[HSE06 + spin-orbit coupling] Ba2YInTe5 (space group Cmc21): Seebeck tensor component Saa at 600 K without doping = -750 μV/K, Seebeck tensor component Saa at 900 K without doping = -528 μV/K, undoped b-axis Seebeck coefficient at 600 K = 736 μV/K, undoped b-axis Seebeck coefficient at 900 K = 629 μV/K, Seebeck coefficient Sc of the undoped material at 600 K = -554 μV/K, Seebeck coefficient Sc of the undoped material at 900 K = -395 μV/K
[HSE06 + spin-orbit coupling] ordered Ba0.5Sr0.25Ca0.25Te (space group P2/m): undoped thermopower at 900 K with ∇T along the direction of best electrical conduction = -294 μV/K, thermoelectric power of the undoped crystal along its second-best conducting axis at 900 K = -262 μV/K, intrinsic thermopower along the third most conductive direction at 900 K = -262 μV/K
[HSE06 + spin-orbit coupling] ordered Cd0.2Zn0.8Se (space group R3m): thermopower S (undoped, T = 900 K) = -789 μV/K
[HSE06] half-Heusler ErAuSn (space group F-43m): thermopower S (undoped, T = 300 K) = 10 μV/K, thermopower S (undoped, T = 600 K) = 1 μV/K, thermopower S (undoped, T = 900 K) = 0 μV/K